The nitrogen interstitial in monoclinic zirconium dioxide (space group No. 14) (total spin moment of 0 μB in the +5 charge state and 1 μB in the +4 charge state, with a metastable structure in the +5 charge state) was studied in DD-r²SCAN (remark: a lower electronic state was found; one charge is never the lowest (negative U); an unsure charge correction; the host also self-traps holes; such barriers missed their lab check, and real ones can be far lower), where its classical activation energy for hole capture at charge +4, from the CC diagram equals 0.20 eV and its Marcus barrier for valence-band hole capture by the +4 charge state equals 0.16 eV. Within DD-r²SCAN, a gold dopant on an aluminum site in 2H-aluminum nitride (net magnetization 3 μB (q = +1), 2 μB (q = 0)) (remark: such barriers missed their lab check, and real ones can be far lower) is found to have a classical activation energy for hole capture at charge 0, from the CC diagram of 0.56 eV and a Marcus barrier for valence-band hole capture by the 0 charge state of 0.56 eV. A cadmium dopant on a gallium site next to a zinc dopant on a gallium site in α-gallium nitride (total spin moment of 1 μB in the -1 charge state and 0 μB in the -2 charge state, with a metastable structure in the -2 charge state) was studied in HSE (remark: the pair isn't bound at some charges; from an extrapolated curve; such barriers missed their lab check, and real ones can be far lower), where its classical activation energy for hole capture at charge -2, from the CC diagram equals 0.80 eV. An osmium dopant on a titanium site in tetragonal STO (space group No. 140) (net magnetization 1 μB (q = +3), 2 μB (q = +2)) was studied in HISS (remark: depends on the cell's size; may include a distortion of the host itself; from an extrapolated curve; such barriers missed their lab check, and real ones can be far lower), where its classical barrier for electron capture at charge state +3 (configuration-coordinate diagram) equals 1.02 eV and its classical activation energy for hole capture at charge +2, from the CC diagram equals 0.02 eV. A ruthenium dopant on a silicon site in 4H-silicon carbide (space group No. 186) (Si(h) site, total magnetization 0 μ_B (q = 0) and 1 μ_B (q = -1)) was studied in r²SCAN (remark: from an extrapolated curve; such barriers missed their lab check, and real ones can be far lower), where its classical barrier for electron capture at charge state 0 (configuration-coordinate diagram) equals 0.00 eV. Within HISS, Ni on La's site in hexagonal La2O3 (space group P-3m1) (net spin 5 μB at charge +2 and 4 μB at charge +1) (remark: the same atoms are lower as another defect; the spin is unsure; the host also self-traps holes; such barriers missed their lab check, and real ones can be far lower) is found to have a classical activation energy for hole capture at charge +1, from the CC diagram of 0.00 eV and a Marcus barrier for valence-band hole capture by the +1 charge state of 0.00 eV. Within r²SCAN, a lanthanum dopant on a hafnium site next to the copper interstitial in m-hafnia (net magnetization 1 μB (q = -1), 0 μB (q = -2)) (remark: one charge is never the lowest (negative U); such barriers missed their lab check, and real ones can be far lower) is found to have a classical barrier for electron capture at charge state -1 (configuration-coordinate diagram) of 0.03 eV and a Marcus electron-capture barrier, q = -1 of 0.03 eV. An iridium dopant on a gallium site in ZB gallium arsenide (net magnetization 2 μB (q = 0), 3 μB (q = -1)) was studied in DD-r²SCAN (remark: the spin is unsure; the carrier changes its orbital on the way; from an extrapolated curve; such barriers missed their lab check, and real ones can be far lower), where its classical activation energy for hole capture at charge -1, from the CC diagram equals 1.02 eV. A titanium dopant on a germanium site in alpha-quartz germania (net magnetization 1 μB (q = +1), 0 μB (q = 0)) was studied in DD-r²SCAN (remark: the same atoms are lower as another defect; the carrier changes its orbital on the way; from an extrapolated curve; such barriers missed their lab check, and real ones can be far lower), where its classical activation energy for hole capture at charge 0, from the CC diagram equals 0.00 eV. Within HSE, a missing silicon atom in zircon (ZrSiO4) (net magnetization 1 μB (q = -3), 0 μB (q = -4)) (remark: one charge is never the lowest (negative U); the carrier changes its orbital on the way; from an extrapolated curve; such barriers missed their lab check, and real ones can be far lower) is found to have a classical activation energy for hole capture at charge -4, from the CC diagram of 0.28 eV. Within HISS, Br on O's site in beta-Ga2O3 (space group C2/m) (on the O site with 3 Ga neighbours at a mean 1.91 Å, net spin 0 μB at charge +3 and 1 μB at charge +2) (remark: one charge is never the lowest (negative U); one vibration describes it poorly; from an extrapolated curve; such barriers missed their lab check, and real ones can be far lower) is found to have a classical barrier for electron capture at charge state +3 (configuration-coordinate diagram) of 0.25 eV and a Marcus electron-capture barrier, q = +3 of 0.12 eV. A hafnium dopant on a silicon site next to a magnesium dopant on a silicon site in beta-silicon nitride (net magnetization 0 μB (q = 0), 1 μB (q = -1)) was studied in HSE (remark: one vibration describes it poorly; such barriers missed their lab check, and real ones can be far lower), where its classical activation energy for hole capture at charge -1, from the CC diagram equals 0.34 eV. Within HSE, a hafnium dopant on an indium site next to a missing oxygen atom in c-indium(III) oxide (at the In site with 6 O neighbors (average distance 2.19 Å), spin moment 1 μB in the +2 charge state and 0 μB in the +1 charge state) (remark: the pair isn't bound at some charges; the host also self-traps holes; such barriers missed their lab check, and real ones can be far lower) is found to have a classical activation energy for hole capture at charge +1, from the CC diagram of 0.64 eV. A boron dopant on a silicon site next to a phosphorus dopant on a silicon site in α-quartz silica (space group No. 154) (total spin moment of 1 μB in the +1 charge state and 0 μB in the 0 charge state, with a metastable structure in the 0 charge state) was studied in HISS (remark: such barriers missed their lab check, and real ones can be far lower), where its classical activation energy for hole capture at charge 0, from the CC diagram equals 0.00 eV and its Marcus barrier for valence-band hole capture by the 0 charge state equals 0.02 eV. Within HSE, a sulfur dopant on an oxygen site in ordered Hf0.5Zr0.5O2 (space group No. 7) (O site, CN = 2 Hf + 2 Zr, ⟨d⟩ = 2.19 Å, M = 0 μB (q = +4) and 1 μB (q = +3), metastable geometry for q = +3) (remark: it has rearranged away from the named sites; one charge is never the lowest (negative U); the carrier changes its orbital on the way; one vibration describes it poorly; the host also self-traps holes; such barriers missed their lab check, and real ones can be far lower) is found to have a classical activation energy for hole capture at charge +3, from the CC diagram of 0.00 eV and a Marcus barrier for valence-band hole capture by the +3 charge state of 0.02 eV. Within HSE, a rhenium dopant on a zinc site in wurtzite zinc oxide (net magnetization 1 μB (q = +4), 2 μB (q = +3)) (remark: an unsure charge correction; the carrier changes its orbital on the way; from an extrapolated curve; such barriers missed their lab check, and real ones can be far lower) is found to have a classical barrier for electron capture at charge state +4 (configuration-coordinate diagram) of 0.48 eV. Al on Ga's site next to interstitial O in InGaZnO4 (space group P2/m) (with its cations ordered, net spin 1 μB at charge -1 and 0 μB at charge -2, in a metastable form at charge -2) was studied in r²SCAN (remark: one charge is never the lowest (negative U); the pair isn't bound at some charges; one vibration describes it poorly; from an extrapolated curve; such barriers missed their lab check, and real ones can be far lower), where its classical activation energy for hole capture at charge -2, from the CC diagram equals 0.23 eV. Within HISS, oxygen at a substitutional site in diamond cubic silicon (net magnetization 1 μB (q = +1), 0 μB (q = 0)) (remark: it has rearranged away from the named sites; a lower electronic state was found; one vibration describes it poorly; such barriers missed their lab check, and real ones can be far lower) is found to have a classical activation energy for hole capture at charge 0, from the CC diagram of 0.05 eV. A missing titanium atom in rutile (titanium dioxide) (net magnetization 1 μB (q = -3), 0 μB (q = -4)) was studied in r²SCAN (remark: one charge is never the lowest (negative U); one charge would lose its carrier to a band; depends on the cell's size; the host also self-traps holes; from an extrapolated curve; such barriers missed their lab check, and real ones can be far lower), where its classical activation energy for hole capture at charge -4, from the CC diagram equals 0.46 eV and its Marcus barrier for valence-band hole capture by the -4 charge state equals 0.48 eV.